DFT results

Calculations on one impact of a neutral 50 eV Ar atom on restructured variant of non-crystalline Si3N4 carrying both NH and F (incident at 30° from the normal, on a line that passes 1.59 Å from H 1.0 Å below the top and 1.66 Å from N 1.8 Å below the top, slab at 0 K, at the moment of the greatest force on the projectile) with r²SCAN+rVV10 on r²SCAN geometries (remark: not checked against measurements; one trajectory, not a mean; a learned potential made the glass) yield a P.E. w.r.t. the resting slab and a non-interacting projectile of 21.72 eV.

With RPBE on r²SCAN geometries, we obtain for one impact of a neutral 25 eV Xe atom on W(110) without adsorbates (incident along the normal, on a line that passes 0.87 Å from W at the top and 0.84 Å from W 2.1 Å below the top, slab at 0 K, at the moment of the greatest force on the projectile) (remark: not checked against measurements; one trajectory, not a mean) a P.E. w.r.t. the resting slab and a non-interacting projectile of 14.13 eV.

With r2SCAN, we obtain for one impact of a neutral 25 eV Cl atom on fluorinated monoclinic HfO2(-111), with 18.3 F per nm² (incident along the normal, on a line that passes 1.14 Å from F 1.0 Å above the top and 1.30 Å from Hf 0.5 Å below the top, slab at 0 K, at the moment of the greatest force on the projectile) (remark: not checked against measurements; one trajectory, not a mean) a P.E. w.r.t. the resting slab and a non-interacting projectile of 12.75 eV.

Calculations on one impact of a neutral 50 eV Ar atom on adsorbate-free MgO(100) (incident along the normal, on a line that passes 1.09 Å from O at the top and 1.11 Å from Mg at the top, slab at 0 K, at the moment of the greatest force on the projectile) with r²SCAN+rVV10 on r²SCAN geometries (remark: not checked against measurements; one trajectory, not a mean) yield a P.E. w.r.t. the resting slab and a non-interacting projectile of 19.25 eV.

Calculations on one impact of a neutral 25 eV H atom on substrate-free single-layer h-BN (incident along the normal, on a line that passes 0.71 Å from B at the top and 0.73 Å from N at the top, slab at 0 K, at the moment of the greatest force on the projectile) with HSE06 on r²SCAN geometries (remark: not checked against measurements; one trajectory, not a mean) yield a P.E. w.r.t. the resting slab and a non-interacting projectile of 10.62 eV.

Calculations on one impact of a neutral 5 eV H atom on Si0.5Ge0.5(100)-p(2×2) (clean, buckled dimers) (incident along the normal, on a line that passes 0.80 Å from Ge at the top and 1.81 Å from Ge 1.5 Å below the top, slab at 0 K, at the moment of the greatest force on the projectile) with r²SCAN+rVV10 on r²SCAN geometries (remark: not checked against measurements; one trajectory, not a mean) yield a P.E. w.r.t. the resting slab and a non-interacting projectile of 2.43 eV.

Calculations on one impact of a neutral 15 eV Ar atom on unterminated amorphous Al2O3 (incident along the normal, on a line that passes 0.79 Å from O 0.6 Å below the top and 0.88 Å from Al 1.2 Å below the top, slab at 0 K, at the moment of the greatest force on the projectile) with PBEsol on r²SCAN geometries (remark: not checked against measurements; one trajectory, not a mean; a learned potential made the glass) yield a P.E. w.r.t. the resting slab and a non-interacting projectile of 8.68 eV.

With RPBE on r²SCAN geometries, we obtain for one impact of a neutral 25 eV Ar atom on α-quartz SiO2(0001) with 9.7 geminal silanols per nm², F-substituted at 9.7 OH sites per nm² (incident along the normal, aimed at a point 0.1 Å from the highest Si atom, on a line that passes 0.91 Å from F 1.3 Å above the top and 0.10 Å from Si at the top, slab at 0 K, at the moment of the greatest force on the projectile) (remark: not checked against measurements; one trajectory, not a mean) a P.E. w.r.t. the resting slab and a non-interacting projectile of 7.13 eV.

Calculations on one impact of a neutral 25 eV Kr atom on single WSe2 sheet (incident along the normal, on a line that passes 0.51 Å from Se at the top and 1.48 Å from W 1.7 Å below the top, slab at 0 K, at the moment of the greatest force on the projectile) with r²SCAN+rVV10 on r²SCAN geometries (remark: not checked against measurements; one trajectory, not a mean) yield a P.E. w.r.t. the resting slab and a non-interacting projectile of 12.63 eV.

With RPBE on r²SCAN geometries, we obtain for one impact of a neutral 50 eV Ar atom on clean Si(100)-p(2×2) asymmetric-dimer surface after addition of 10.2 Cl/nm² (incident along the normal, aimed at a point 0.1 Å from the middle of the widest gap between the top atoms, on a line that passes 0.29 Å from Cl 1.1 Å below the top and 0.60 Å from Si 3.0 Å below the top, slab at 0 K, at the moment of the greatest force on the projectile) (remark: not checked against measurements; one trajectory, not a mean) a P.E. w.r.t. the resting slab and a non-interacting projectile of 25.46 eV.

With r²SCAN+rVV10 on r²SCAN geometries, we obtain for one impact of a neutral 25 eV F atom on Cu(111) without adsorbates (incident along the normal, on a line that passes 0.71 Å from Cu at the top and 1.90 Å from Cu at the top, slab at 0 K, at the moment of the greatest force on the projectile) (remark: not checked against measurements; one trajectory, not a mean) a P.E. w.r.t. the resting slab and a non-interacting projectile of 11.08 eV.

Calculations on one impact of a neutral 25 eV Ar atom on Mo(110) without adsorbates (incident along the normal, aimed at a point 0.1 Å from the highest Mo atom, on a line that passes 0.10 Å from Mo at the top and 1.47 Å from Mo 2.1 Å below the top, slab at 0 K, at the moment of the greatest force on the projectile) with PBEsol on r²SCAN geometries (remark: not checked against measurements; one trajectory, not a mean) yield a P.E. w.r.t. the resting slab and a non-interacting projectile of 17.81 eV.